{"compound": "trigonal AlGa2P3", "space_group": "P3m1", "system": "under +1.2% shear between [11-20] and [1-100]", "method": "HSE06@PBE", "theoretical band gap [eV]": 2.25}
{"compound": "monoclinic Al3In2SbAs4", "space_group": "Cm", "method": "HSE06@PBE", "theoretical band gap [eV]": 0.89}
{"compound": "monoclinic Zn2CdSnO4", "space_group": "Pm", "method": "DFT-PBEsol", "volume [Å³/atom]": 13.5}
{"compound": "orthorhombic Li3SbAs2Cl2", "space_group": "Fmm2", "system": "at 3 gigapascals", "method": "PW91", "density of states within about 0.2 eV of the Fermi level [states/eV per atom]": 0.144}
{"compound": "SiI4", "space_group": "P-43m", "method": "DFT-HSE06", "theoretical smallest direct gap [eV]": 2.903}
{"compound": "trigonal ZrHf2S5Se", "space_group": "P3m1", "system": "(0001)-plane biaxial strain: -0.75%", "method": "PBE+D3(BJ)", "remark": "doubtful: the gap is so narrow that the bands may be inverted", "hole mass (harmonic mean over directions) [m_e]": 0.299}
{"compound": "AlGaO3", "system": "2D slab", "method": "LAK", "remark": "doubtful", "electron affinity [eV]": 6.60}
{"compound": "NbTaAl6", "space_group": "Cmmm", "method": "WC", "density of states within about 0.2 eV of the Fermi level [states/eV per atom]": 0.149}